Calculated properties

Crystal  Symmetry  Case  Method  Result
(V$_x$Mn$_{1-x}$)$_2$O$_5$ (x = 0.75)  Pmmn, #59  chemically disordered alloy  r²SCAN+rVV10  net spin moment 0.00 μB/atom
VInO3  C2/c  random alloy  r²SCAN+U  net spin moment 0.00 μB/atom
Gd0.125Sc0.875AlO3  Pnma  random alloy  DFT (r2SCAN)  net spin moment 0.00 μB/atom
BiFe$_x$Al$_{1-x}$O$_3$ (x = 0.375)  R3c, #161  chemically disordered alloy  r²SCAN+U  net spin moment 0.00 μB/atom
Zn0.75Mn0.25Se  F-43m  random alloy  DFT (r2SCAN)  net spin moment 0.00 μB/atom; volume above Vegard's law 0.2 %
Lu2Ru1.25Sn0.75O7  Fd-3m  random alloy  DFT (r2SCAN)  net spin moment 0.00 μB/atom